Q: What does r²SCAN+rVV10 give for Sr-doped, O-deficient tetragonal ZrO2 (P42/nmc) with Sr on 9.38% of cation sites and compensating vacancies on 4.69% of O sites (no applied stress, one SQS realization with cell contents Zr29Sr3O61) (remark: the tetragonal cell is distorted, and is tetragonal only on average; the cell is held, and may deform if free; nearer to cubic than to tetragonal)?
A: The effective polar-mode frequency is 258 cm-1.

Task: estimate the r²SCAN-D4/SMD//B3LYP-D4 result for the aqueous-phase reaction between H2O2 and GeH4 forming H2O and GeH3(OH) (pure water as a continuum only, non-dissociated solutes at 1 mol/L) (remark: checked against only a few measurements).
Answer: Gibbs free energy of reaction at 25 °C -351.1 kJ mol⁻¹

Task: estimate the DFT-LDA result for antipolar orthorhombic (Pbca) Hf0.5Zr0.5O2 with Sc on 6.25% of the cation sites and compensating vacancies on 1.56% of the O sites (clamped to the polar phase's (001) plane at +3% biaxial strain, in its own lowest orientation, one quasi-random Hf15Zr15Sc2O63 cell) (remark: not checked against measurements).
Answer: relative energy (polar Pca2_1 film = 0) -32.5 meV per formula unit

Q: What does r²SCAN ΔSCF on r²SCAN+rVV10 geometries give for a C atom (bonded to O and 2 C; one of 4 alike) of gaseous bis(hexafluoroacetylacetonato)palladium (Pd(hfac)2) (single molecule in vacuum) (remark: its lab check passed, but lacked some of these elements)?
A: The C 1s core ionization energy (vacuum-level reference, calibrated using one measured peak) is 293.77 eV, the C 1s chemical shift referenced to the carbon atom bonded to 4 H in the free CH4 molecule is 2.93 eV, the initial-state component of the C 1s binding energy shift with respect to C coordinated by 4 H atoms in gaseous CH4 is 4.65 eV and the final-state term of ΔBE(C 1s) vs. gas-phase CH4 (reference C bonded to 4 H) is -1.72 eV.

Q: What does optB88-vdW on rev-vdW-DF2 geometries give for an ordered monolayer of the sulfonic acid C4H10O3S (R-SO3H → RSO3* + ½ H2, R = butyl) on bare Ru(0001) (3.17 molecules per nm², 1 per cell) (remark: not checked against measurements)?
A: The per-molecule reaction energy ΔEr (from the uncoated surface and gaseous reactant, ΔEr < 0 favorable) is -2.24 eV.

Task: estimate the CCSD(T)//ωB97X-D3(BJ) result for gaseous Se(NH2)(OiPr) (name: amido(isopropoxo)selenium) (remark: not checked against measurements; the ion is at best metastable).
Answer: IE_ad 8.02 eV

Q: What does harmonic transition-state theory on RPBE//rev-vdW-DF2 give for the dissociation step Al(L)I* → Al(L)* + I* (L = N,N'-dimethylacetamidinate) on the Al/Co-terminated CoAl(110) slab (Me-amd: N,N'-dimethylacetamidinate)?
A: The log10 of the site-normalized backward rate constant in s⁻¹ at unit coverages, 300 °C is 9.7.

Task: estimate the DLPNO-CCSD(T)/CBS//B3LYP-D4 plus ωB97M-V/SMD solvation result for the aqueous-phase reaction between HF and Si(OH)3(AsH2) forming SiF(OH)3 and AsH3 (pure water as a continuum only, non-dissociated solutes at 1 mol/L) (remark: checked against only a few measurements; the continuum hydrates HF too weakly).
Answer: Gibbs free energy of reaction at 25 °C -125.3 kJ mol⁻¹

Q: What does transition-state theory on r²SCAN+rVV10 give for bis(ethylcyclopentadienyl)ruthenium adsorbed on a full inhibitor layer of butanethiol (bound by BuSH → C4H9S* + ½ H2; 5.9 per nm²), less one molecule per cell, on pristine Mo(110) (1.54 nm² supercell) (remark: not checked against measurements; with estimated vibrations)?
A: The Ea(molecular desorption, 250 °C) in the Arrhenius rate law is 0.57 eV, the log10 of the frequency factor for molecular desorption in s⁻¹ at 250 °C is 18.2, the log10 of the first-order rate constant for molecular desorption in s⁻¹ at 150 °C is 11.4 and the log10 of the first-order rate constant for molecular desorption in s⁻¹ at 250 °C is 12.7.

Q: What does r²SCAN+rVV10//rev-vdW-DF2 give for the reaction TaH2(Cp)* → TaH2* + (Cp)* on N-terminated ε-TaN(10-11) (remark: this method puts whole depositions too far uphill)?
A: The reaction energy at infinite separation of the adsorbed species is 0.99 eV.

Task: estimate the r²SCAN result for Si3Ge (P-4m2) with In on 2.08% of the Ge sites (2.5×10²⁰ cm⁻³) (ordered alloy, periodic array of neutral dopants, at the undoped r2SCAN lattice, no spin-orbit coupling) (remark: the same calculation in HSE06 missed its lab check).
Answer: hole optical effective mass 0.334 mₑ and Drude plasma frequency 1.02 eV

Task: estimate the r²SCAN result for Mn_Si at the (011) twin boundary in C54 TiSi2 (one solute atom per 1.13 nm², Miller indices for the setting with short a, intermediate b and long c) (remark: not checked against measurements; the fracture surfaces are metastable).
Answer: Rice-Wang ΔW_sep per solute, most favorable free-surface site on either side of the fracture (< 0 embrittling) -0.97 eV, ΔW_sep (solute at its lowest-energy fracture-surface site) -0.14 J m⁻² and energy to transfer the solute from a substitutional site in bulk TiSi2 to its most stable site on either fracture surface -1.28 eV